Q: What does LAK on r2SCAN geometries give for GaAs (F-43m) with Pb on 6.25% of the Ga sites (1.4×10²¹ cm⁻³) (periodic array of neutral dopants, at the undoped r2SCAN lattice, no spin-orbit coupling) (remark: not checked against measurements; its carriers are neither clearly free nor bound)?
A: The valence-band shift ΔE_v relative to the undoped crystal, aligned at the host cores is 0.011 eV, the unfolded weight at the valence band edge E_v is 96 %, the projection of the VBM state onto Pb is 2.6 % and the minority-minus-majority spin splitting of the valence band maximum (VBM) is 0.036 eV.

Q: What does PBEsol ΔSCF on HSE06 geometries give for a Ge atom (bonded to 1 H at 1.51 Å, 1 O at 1.78 Å and 2 Ge at 2.41 to 2.42 Å; bonded to the added H; 1.0 Å into the Ge from the interface) at interstitial H (charge -1; 0.1 Å into the amorphous GeO2 from the interface) in a stack of GeO2/Ge(001) interface (remark: atoms' shifts narrowly missed their lab check; one small model of the interface; includes a wider rearrangement of the stack; atoms move off their sites)?
A: The Ge 2p binding energy shift with respect to the average in the interior of defect-free germanium is 0.03 eV, the initial-state component of the Ge 2p binding-energy shift, referenced to the average peak position inside the pristine germanium is -0.46 eV and the final-state shift ΔE_FS(Ge 2p) from the mean line inside defect-free Ge is 0.49 eV.

Q: What does rev-vdW-DF2 give for the band of the symmetric C-H stretch of CH2 bonded to two C (mixed with the C-H stretch of CH2 bonded to two C; one mode per cell) at the reacting site after the step Ru(chd)(CO)3 → Ru(chd)(CO)2* + CO (chd = 1,3-cyclohexadiene) on β-Si3N4(0001) with 6.0 NH2/nm² and 6.0 NH/nm² (lateral cell size 1.5 nm²) (remark: the product may have lower forms)?
A: The average bond length for the stretching mode is 1.109 Å.

Q: What does HSE give for an As DB with one Al, one Ga and one In back bond near the Al2O3/As-terminated In0.5Ga0.5As(001) interface (1.0 Å into the In0.5Ga0.5As from interface 2, the lower As-terminated (001) face of In0.5Ga0.5As against Al2O3, total charge 0, reaction: As-H + HCl → As-Cl + H2) (remark: one path at one site in one model; an end point may not be fully relaxed; more than one step, with one saddle converged; the path dips below its end; not checked against measurements)?
A: The E_a,rev is 0.74 eV.

Task: estimate the r2SCAN-D4//ωB97X-D3(BJ) result for Ti(CH3)Cl3 + N2H4 → Ti(NH2NH)Cl3 + CH4 (gas-phase protonolysis) (remark: the same calculation in ωB97M-V missed its lab check on activation energies).
Answer: activation enthalpy at 298 K relative to the separated reactants on the singlet surface 4.0 kJ mol⁻¹

Q: What does PBE0-D3(BJ)/SMD//B3LYP-D4 give for the aqueous cleavage of the Si-H bond of Si(SiH3)F2-H (a cluster model of silicon) by water (helped by H3PO4) (3 further explicit waters, etchant at 1 mol/L, associative path) (remark: this method missed its lab check)?
A: The ΔG of the reactant complex vs. separated reactants (25 °C) is 15.9 kJ mol⁻¹, the ΔG_TS1 referenced to the separate reactants (Si–O bond making and H transfer, T = 25 °C) is 50.3 kJ mol⁻¹, the G(adduct intermediate) − G(separated reactants) at 25 °C is 31.3 kJ mol⁻¹, the G(TS2) − G(separated reactants) for the Si–H bond-breaking and H-transfer step at 25 °C is 58.0 kJ mol⁻¹ and the free energy of the product complex with respect to the isolated reactants at 25 °C is -69.3 kJ mol⁻¹.

Task: estimate the HSE result for As on the Ga site next to a Te dopant on an As site (AsGa–TeAs) in ZB GaAs (charge 0, spin 1/2, about C3v symmetry, nucleus: Te with 3 Ga at 2.63 Å, part of the defect, 3.43 Å from the atom with the most spin) (remark: the isotropic part lacks core polarization; in a test radical the isotropic part was over 25% off the all-electron value).
Answer: smallest-magnitude eigenvalue of the ¹²⁵Te hyperfine tensor A -31.6 MHz, intermediate-magnitude principal value of the ¹²⁵Te hyperfine tensor -31.6 MHz and largest-magnitude principal value of the ¹²⁵Te hyperfine tensor -70.0 MHz

Task: estimate the RPBE result for transgranular (lattice) diffusion of H in fcc Cu (remark: the same calculation in r2SCAN missed its lab check).
Answer: E(substitutional H) − E(most stable H state there) 0.84 eV and interstitial H energy relative to the most stable H site there 0.00 eV

Task: estimate the rev-vdW-DF2 result for HI_ads → H_ads + I_ads on Ni2Al3(10-11), Al-terminated (remark: not checked against measurements).
Answer: reaction energy at infinite separation of the adsorbed species -2.22 eV

Q: What does r2SCAN+rVV10 with PBEsol's Born charges and ε∞ give for (Pb, Ta) co-doped anatase TiO2 (1 Pb_Ti + 2 Ta_Ti in 16 f.u.) (energetically most favorable arrangement found, stress-free cell (P1), referred to ideal anatase axes with a ≤ b, mechanically clamped single-domain response at 0 K) (remark: this method missed its lab check; the cell is polar, so this may be a frozen ferroelectric's response)?
A: The ε_r along b between E = −1 and +1 MV/cm is 46.4, the induced polarization along b at 1 MV/cm (stiffer sense) is 3.98 μC cm⁻², the stored energy density at 1 MV/cm along the b axis for the stiffer field polarity is 1.97 J/cm³, the b-axis polarization induced by a 1 MV/cm field of the softer polarity is 4.06 μC cm⁻² and the volumetric capacitive energy density at 1 MV cm⁻¹ along b, for the field sign giving the larger induced polarization is 2.02 J/cm³.

Q: What does r2SCAN+rVV10//rev-vdW-DF2 give for the step Ru(acac)2(CO)2* → Ru(acac)2(CO)* + CO* on the (0001) face of ruthenium precovered by 5.0 O atoms per nm² (1.59 nm² cell, acac: acetylacetonate) (remark: the same calculation in rev-vdW-DF2 missed its lab check on clean surfaces' barriers; any barrier to entering the layer is left out)?
A: The apparent activation energy relative to the gas-phase reactant is -2.92 eV.

Task: estimate the ωB97M-V//r2SCAN+rVV10 result for the reaction Hf* + 4 F* + 4 SiH4(g) → Hf vacancy + HfH4(g) + 4 SiH3F(g) at a top Hf atom (originally bonded to 6 F) on HfF4 surface with (-111) orientation (lateral cell area of 1.78 nm²) (remark: r2SCAN+rVV10 missed its lab check on which materials etch).
Answer: energy change of the overall reaction per etched atom 7.55 eV

Q: What does r²SCAN give for rutile GeO2 (P42/mnm) with Ta on 6.25% of the Ge sites (2.2×10²¹ cm⁻³) (periodic array of neutral dopants, at the undoped r2SCAN lattice, no spin-orbit coupling) (remark: not checked against measurements; dopant states pin the Fermi level, so the carrier count is an estimate)?
A: The E_F − E_C (rigid-band approximation, undoped host at the same electron concentration) is 0.397 eV and the rigid-band DOS at E_F of the host at the same n-type carrier concentration is 7.5e+20 per eV per cm³.

Task: estimate the r²SCAN result for an extra nickel atom in organosilicate glass (SiCOH) in which every Si bears one methyl group (charge q = +2, E_F − E_VBM = E_g/2, mean of the per-cell minimum-energy sites) (remark: not checked against measurements; the glass is a bond-switching model).
Answer: solution energy referenced to bulk Ni 5.02 eV and solution energy with a gas-phase Ni atom as reference 0.43 eV

Q: What does DLPNO-CCSD(T)/CBS//B3LYP-D4 plus ωB97M-V/SMD solvation give for Si-C bond rupture in the SiF3-CH2F model cluster by OH⁻(aq), representing a pristine or plasma-processed low-k film (3 extra explicit H2O, [etchant] = 1 M, associative pathway) (remark: this method missed its lab check; no saddle was found, so a constrained structure stands in for it)?
A: The ΔG_TS1 referenced to the separate reactants (Si–O bond making and H transfer, T = 25 °C) is 34.6 kJ mol⁻¹.

Task: estimate the ωB97M-V//ωB97X-D3(BJ) result for gaseous ScH(OiPr)2 (name: hydridodiisopropoxoscandium) (remark: not checked against measurements).
Answer: VIE 9.32 eV, adiabatic ionization potential with rearrangement of the cation 7.31 eV, vertical EA 0.10 eV, adiabatic electron affinity 0.35 eV and vertical photodetachment energy of the anion 0.55 eV